PtS2/WTe2 van der Waals heterostructure / r²SCAN+rVV10 with HSE06 band edges (remark: this method failed a lab check: barrier for holes) / hole barrier from the lower sheet into the upper 2.02 eV
rhombohedral KLaO2(10-14) grown on cubic ZnS(100) / r²SCAN+rVV10 / work of separation 1.13 J/m² / shortest distance across 1.93 Å / interface dipole -2.40 eV
F-43m TiNiSn(100) on C2/m Ga2O3(100) / r²SCAN+rVV10 / work of separation 0.885 J/m² / shortest distance across 2.30 Å / interface dipole 0.0673 eV
rhombohedral AlF3(01-12) contacted by hexagonal YB2(10-11) / r²SCAN+rVV10 with HSE06 band edges (remark: this method failed a lab check: a barrier's change between two metals on one substrate) / electron barrier 2.21 eV / hole barrier 8.54 eV